{"compound": "rhombohedral BaAl2O7B2", "space_group": "R32, rhombohedral", "system": "(0001) surface plane, outermost layer half a plane of Ba, subsurface O3B", "method": "DFT-r2SCAN", "γ_surf [J/m^2]": 0.77}
{"compound": "hexagonal Nb2Cs3Br9", "space_group": "P63/mmc, hexagonal", "system": "(10-11) surface plane, outermost layer Br, subsurface Cs", "method": "r²SCAN+rVV10", "γ_surf [J/m^2]": 0.23}
{"compound": "cubic OsV", "space_group": "Pm-3m, cubic", "system": "(110) surface plane, outermost layer OsV, subsurface OsV", "method": "DFT-r2SCAN", "γ_surf [J/m^2]": 2.88}
{"compound": "monoclinic Al2Fe3B2", "space_group": "P2/m, monoclinic", "system": "(100) surface plane, outermost layer Al, subsurface Fe and FeAlB", "method": "DFT-r2SCAN", "γ_surf [J/m^2]": 2.42}
{"compound": "tetragonal Pd2CaF11", "space_group": "I4/mcm, tetragonal", "system": "(100) surface plane, outermost layer half a plane of CaF, subsurface 2 F", "method": "DFT-r2SCAN", "remark": "The work function lies outside the usual range, so it may be wrong", "γ_surf [J/m^2]": 0.26}
{"compound": "TaMo2O6", "space_group": "P42nm", "system": "(100) surface, ending in 3 O over TaMo2", "method": "r²SCAN+U", "γ_surf [J/m^2]": 1.43}
{"compound": "orthorhombic WY2O6", "space_group": "P212121, orthorhombic", "system": "(010) surface plane, outermost layer Y, subsurface O", "method": "DFT-r2SCAN", "γ_surf [J/m^2]": 1.09}
{"compound": "orthorhombic FeScB4", "space_group": "Pbam, orthorhombic", "system": "(100) surface plane, outermost layer B (out of ScFeB), subsurface B, ScFe (out of ScFeB) and B", "method": "DFT-r2SCAN", "γ_surf [J/m^2]": 3.47}
{"compound": "Cr(SO4)F", "space_group": "C2/c", "system": "(10-1) surface, ending in O over CrSO2F", "method": "r²SCAN+U", "γ_surf [J/m^2]": 0.86}
{"compound": "CaPt4Au", "space_group": "F-43m", "system": "(110) surface, ending in half a plane of Pt over CaPt2Au", "method": "DFT-r2SCAN", "γ_surf [J/m^2]": 1.45}
{"compound": "orthorhombic Zn2Lu", "space_group": "Imma, orthorhombic", "system": "(011) surface plane, outermost layer Zn, subsurface Lu", "method": "DFT-r2SCAN", "γ_surf [J/m^2]": 1.22}
{"compound": "hexagonal Sc2O2S", "space_group": "P63/mmc, hexagonal", "system": "(10-10) surface plane, outermost layer half a plane of S, subsurface ScO", "method": "DFT-r2SCAN", "γ_surf [J/m^2]": 0.96}
{"compound": "orthorhombic YGe2", "space_group": "Cmcm, orthorhombic", "system": "(110) surface plane, outermost layer Ge, subsurface Ge and Y", "method": "DFT-r2SCAN", "γ_surf [J/m^2]": 1.10}
{"compound": "monoclinic W5V2", "space_group": "C2/m, monoclinic", "system": "(401) surface plane, outermost layer W5V2, subsurface W5V2", "method": "DFT-r2SCAN", "γ_surf [J/m^2]": 3.42}
{"compound": "rhombohedral MgB9N", "space_group": "R-3m, rhombohedral", "system": "(01-12) surface plane, outermost layer 4 B, subsurface 2 B", "method": "DFT-r2SCAN", "γ_surf [J/m^2]": 3.59}
{"compound": "monoclinic Ga2MgS4", "space_group": "C2/c, monoclinic", "system": "(010) surface plane, outermost layer Ga2MgS4, subsurface 2 S", "method": "DFT-r2SCAN", "γ_surf [J/m^2]": 0.55}
{"compound": "orthorhombic Cu2AgPS4", "space_group": "Pmn21, orthorhombic", "system": "(120) surface plane, outermost layer CuS, subsurface Ag, S and 2 S", "method": "DFT-r2SCAN", "γ_surf [J/m^2]": 0.23}
{"compound": "tetragonal SrTe3O8", "space_group": "P42/m, tetragonal", "system": "(110) surface plane, outermost layer half a plane of Sr, subsurface O", "method": "DFT-r2SCAN", "γ_surf [J/m^2]": 0.63}
{"compound": "Sr2GdSbO6", "space_group": "P21/c", "system": "(10-1) surface, ending in O over O and O", "method": "DFT-r2SCAN", "γ_surf [J/m^2]": 1.28}
{"compound": "cubic ZnBa2TeO6", "space_group": "Fm-3m, cubic", "system": "(110) surface plane, outermost layer 2 O, subsurface Ba2ZnTeO2", "method": "DFT-r2SCAN", "γ_surf [J/m^2]": 1.07}
{"compound": "α-YC2", "system": "(101) surface plane, outermost layer half a plane of Y, subsurface C", "method": "DFT-r2SCAN", "γ_surf [J/m^2]": 1.90}
{"compound": "orthorhombic Fe2B7", "space_group": "Pbam, orthorhombic", "system": "(100) surface plane, outermost layer Fe, subsurface 3 B", "method": "DFT-r2SCAN", "γ_surf [J/m^2]": 3.42}
{"compound": "hexagonal AuLa3SiS7", "space_group": "P63, hexagonal", "system": "(11-20) surface plane, outermost layer La, subsurface S, La and 2 S", "method": "DFT-r2SCAN", "γ_surf [J/m^2]": 0.83}
{"compound": "Ho2Cu(SO4)2(TeO3)2", "space_group": "P-1", "system": "(011) surface, ending in half a plane of O over half a plane of S2O2, O, half a plane of O and Ho", "method": "DFT-r2SCAN", "γ_surf [J/m^2]": 0.48}
{"compound": "monoclinic V5Se4", "space_group": "C2/m, monoclinic", "system": "(100) surface plane, outermost layer Se, subsurface V", "method": "DFT-r2SCAN", "γ_surf [J/m^2]": 0.60}
{"compound": "monoclinic Gd3ONSe2", "space_group": "C2/m, monoclinic", "system": "(100) surface plane, outermost layer Se, subsurface Gd", "method": "DFT-r2SCAN", "γ_surf [J/m^2]": 0.87}
{"compound": "double perovskite CaBa2TeO6", "system": "(111) surface plane, outermost layer half a plane of Ca, subsurface Ba", "method": "DFT-r2SCAN", "γ_surf [J/m^2]": 1.22}
{"compound": "orthorhombic MgSr3Ge2", "space_group": "Ibam, orthorhombic", "system": "(011) surface plane, outermost layer Ge, subsurface Sr", "method": "DFT-r2SCAN", "γ_surf [J/m^2]": 0.60}
{"compound": "tetragonal Sr5Si3", "space_group": "I4/mcm, tetragonal", "system": "(112) surface plane, outermost layer half a plane of Sr, subsurface Sr", "method": "DFT-r2SCAN", "γ_surf [J/m^2]": 0.63}
{"compound": "Ti6C5", "space_group": "C2/m", "system": "(10-1) surface, ending in Ti over Ti4C5", "method": "DFT-r2SCAN", "γ_surf [J/m^2]": 2.02}
{"compound": "monoclinic AgCaGe2O6", "space_group": "C2/c, monoclinic", "system": "(010) surface plane, outermost layer 2 O, subsurface Ag", "method": "DFT-r2SCAN", "γ_surf [J/m^2]": 0.77}
{"compound": "Au", "system": "(111) surface plane, outermost layer Au, subsurface Au", "method": "DFT-r2SCAN", "γ_surf [J/m^2]": 0.87, "experiment": "Au (fcc, Fm-3m): mean surface energy = 1.4 J/m² (solid surface tension)"}